{"compound": "Nb1 Ru3 Ta1 Ti1", "space_group": "P4mm", "method": "vdW-DF2", "density of states N(E) averaged over approximately E_F ± 0.2 eV [states/eV per atom]": 0.815}
{"compound": "Al2 C1 Y6", "space_group": "Fm-3m", "system": "(111) facet, 22.1 Å thin film", "method": "r²SCAN", "density of states N(E) averaged over approximately E_F ± 0.2 eV [states/eV per atom]": 0.651}
{"compound": "Ga2 Mg4 Sr1", "space_group": "Cmmm", "system": "(100) facet, 9.0 Å thin film", "method": "r²SCAN", "remark": "doubtful", "density of states N(E) averaged over approximately E_F ± 0.2 eV [states/eV per atom]": 0.444}
{"compound": "Ba4 In1 O1", "space_group": "I41/a", "system": "(001) facet, 9.0 Å thin film", "method": "r2SCAN+rVV10", "density of states N(E) averaged over approximately E_F ± 0.2 eV [states/eV per atom]": 1.059}